DFT results

Within r2SCAN, TbNiGa in Pnma is found to have a bulk modulus B0 of 98 GPa.
RbCoF4 in P-1, #2 was studied in r2SCAN+U, where its bulk modulus B0 equals 25 GPa.
Within r2SCAN, Ta3W2Mo3 in Pmmm, #47 is found to have a bulk modulus B0 of 260 GPa.
Within r2SCAN+rVV10, KCeTe2 in R-3m is found to have a bulk modulus B0 of 29 GPa.
Within r2SCAN, Ti8MnGa2 in Immm, #71 is found to have a bulk modulus B0 of 107 GPa.
ScPd2Sn2 in Pmmn, #59 was studied in r2SCAN, where its bulk modulus B0 equals 107 GPa.
Rh2PdGa3 in P4/mmm, #123 was studied in r2SCAN, where its bulk modulus B0 equals 187 GPa.
Within r2SCAN+rVV10, YHfSb in P4/nmm, #129 is found to have a bulk modulus B0 of 94 GPa.